According to r²SCAN, Ti2VPtN (P4/mmm) (-0.5% biaxial strain in the (110) plane) has a density of states N(E) averaged over approximately EF ± 0.2 eV of 0.564 states/eV per atom, a strain energy per atom of 0.967 meV/atom and an average in-plane stress (tensile positive) of -2.313 GPa.
At the r²SCAN level, GaIn₄P₄Sb (#44) shows an atomic volume of 26.2 Å³/atom.